Calculated properties

At the DFT-LDA level, rhombohedral MoSeTe (R3m) shows a computed min. direct gap of 1.382 eV. According to r2SCAN meta-GGA, SiGe (Pmna) has a volume per atom of 21 Å³/atom. According to DFT (PBEsol), Ge2SiN4 (P21/m) (-2% uniaxial strain along [100]) has an E_strain of 3.442 meV atom⁻¹ and a uniaxial tensile stress (negative in compression) of -4.290 GPa. At the PET-MAD-S 1.6 (machine-learned potential) level, cubic RhRu3 (Pm-3m) (+1% equibiaxial strain in (110)) (remark: without LO-TO splitting) shows an ω_max(Γ) of 180 1/cm.